First-principles data

Compound & Space group & Theory & Modulus of rigidity (G) [GPa] & Young's modulus [GPa] & experiment \\
\hline
MgAl2TeSe3 & R3m & r²SCAN+rVV10 & 20 & 49 & - \\
Ge2Sb4Se3 & P-3m1 & r²SCAN+D4 & 18 & 46 & - \\
zinc tungsten oxide (Zn2WO4) & C2221 & r²SCAN+U & 59 & 158 & - \\
vanadium nickel copper silicide (V2NiCuSi2) & Pmn21 & r2SCAN meta-GGA & 88 & 222 & - \\
rhodium beryllium silicide (Rh2BeSi) & Fm-3m & r2SCAN meta-GGA & 121 & 313 & - \\
ScF3 & P-3m1 & r2SCAN meta-GGA & 49 & 128 & - \\
Be3N2 & P63/mmc & r2SCAN meta-GGA & 189 & 443 & - \\
Zn3V2N5 & Cmc21 & r2SCAN meta-GGA & 63 & 167 & - \\
TiW8Mn intermetallic & R-3m & r2SCAN meta-GGA & 116 & 303 & - \\
Mn2PN3 & Cmc21 & r2SCAN meta-GGA & 69 & 183 & - \\
Cr3S4-type tricobalt tetraselenide & - & DFT (PBEsol) & 52 & 135 & - \\
niobium chromium carbide (NbCr4C3) & R-3m & r2SCAN meta-GGA & 59 & 154 & - \\
In10SnS14 & Pm & r²SCAN+rVV10 & 23 & 60 & - \\
titanium aluminum antimonide (Ti6AlSb) & Pm-3 & DFT (PBEsol) & 45.5 & 122 & - \\
cobalt molybdenum sulfide (CoMo3S8) & P3m1 & r2SCAN meta-GGA & 27 & 65 & - \\
calcium yttrium manganese carbide (CaYMnC2) & Pnma & r2SCAN meta-GGA & 54 & 135 & - \\
manganese nickel silicide (Mn3Ni24Si5) & Pm-3m & r2SCAN meta-GGA & 104 & 270 & - \\
lithium manganese titanium oxide (Li8Mn3Ti4O15) & Cmc21 & r²SCAN+U & 52 & 135 & - \\
barium molybdenum technetium oxide (Ba2MoTcO6) & Fm-3m & r2SCAN meta-GGA & 92 & 237 & - \\
bismuth magnesium telluride (Bi2Mg8Te5) & C2 & r²SCAN+rVV10 & 14 & 38 & - \\
Mn3Ir13 intermetallic & R-3m & r2SCAN meta-GGA & 191 & 473 & - \\
InMoO3 & P-1 & r2SCAN meta-GGA & 66 & 178 & - \\
ZrMnNi intermetallic & Amm2 & r2SCAN meta-GGA & 75 & 188 & - \\
AlPO4 & P32 & r2SCAN meta-GGA & 14 & 36 & AlPO4 (berlinite, P3121): shear modulus = 33 GPa (single crystal, 298 K, isotropic average) \\